Simulation summary

Crystal & System & Theory & Remark & Result \\
\hline
reaction Ta(HN(CH3)2)(N(CH3)2)N* → Ta(N(CH3)2)N* + HN(CH3)2* on N-terminated ε-TaN(10-11) & - & harmonic transition-state theory on RPBE//rev-vdW-DF2 & - & log10(kf/s⁻¹) at 200 °C 6.7; log10(kf/s⁻¹) at 300 °C 8.1; log10(kf/s⁻¹) at 400 °C 9.0; common logarithm of the rate constant of the back reaction in s⁻¹ per site, at 300 °C and unit coverages 2.2 \\
the reaction Ir(EtCp)(chd)* + H* → Ir(chd)* + EtCpH* on Ir(111) & EtCpH: 1-ethylcyclopentadiene, chd: 1,3-cyclohexadiene & rev-vdW-DF2 & this method puts whole depositions too far uphill & reaction energy E_rxn, non-interacting separate adsorbates -2.50 eV \\
breakdown of CH3C already adsorbed on Al/Ni-terminated NiAl(110) into CH3* and adsorbed C & - & rev-vdW-DF2 & not checked against measurements & reaction energy E_rxn, non-interacting separate adsorbates 0.69 eV \\
gas-phase dissociative ionization e⁻ + Rh(NH2)(chd) → Rh(NH2)⁺ + chd + 2 e⁻ & chd: 1,3-cyclohexadiene & PBE0-D3(BJ)//ωB97X-D3(BJ) & not checked against measurements & thermochemical reaction threshold ΔE(0 K) 10.37 eV \\
Si2N2O/Si(001) & N atom (bonded to 3 Si at 1.72 to 1.77 Å; 3.2 Å into the amorphous Si2N2O from the interface) in a stack & r2SCAN ΔSCF on HSE06 geometries & atoms' shifts narrowly missed their lab check; one small model of the interface & ΔBE(N 1s) vs. the amorphous Si2N2O interior mean -0.03 eV \\
Ru(0001) surface with a monolayer of hydrogen adsorbed at fcc hollow sites & surface Ru atom (bonded to 9 Ru, and to F of the adsorbate; level with the adsorbate-free surface's top heavy atom) beside adsorbed atomic F, 0.99 nm⁻² coverage & r2SCAN+rVV10 & at best metastable, as a reacted form is lower & minimum bond distance r_min(Ru–Ru) 2.63 angstrom; longest Ru–Ru bond length 2.71 angstrom; r(Ru_surf–F_ads) 1.99 angstrom \\
amorphous Al2O3 with 7.2×10¹⁴ OH/cm² & bis(ethylbenzene)molybdenum adsorbed on a full inhibitor layer of aniline (bound by aniline + OH* → C6H6N* + H2O; 4.5 per nm²), less one molecule per cell,, A = 1.11 nm² per cell & r2SCAN+rVV10 & not checked against measurements; one patch of a glass that a learned potential made; the slab has a lower form & non-dissociative adsorption energy (negative if bound) -0.88 eV \\
gaseous SrI & name: strontium monoiodide & B2GP-PLYP-D3(BJ)//ωB97X-D3(BJ) & not checked against measurements; probably a little low, as the bonds to iodine come out too short & first VDE of the corresponding monoanion 1.19 eV \\